At the rev-vdW-DF2//r2SCAN+rVV10 level, the reaction Ga* + 3 F* + 3 Hdmae(g) → Ga vacancy + Ga(dmae)3(g) + 3 HF(g) (dmae = 2-dimethylaminoethoxide) at a top Ga atom (originally bonded to 5 F) on GaF₃(011̄2), fivefold site (2.01 nm² cell) (remark: r2SCAN+rVV10 missed its lab check on which materials etch) shows an overall reaction energy per removed atom of 3.12 eV.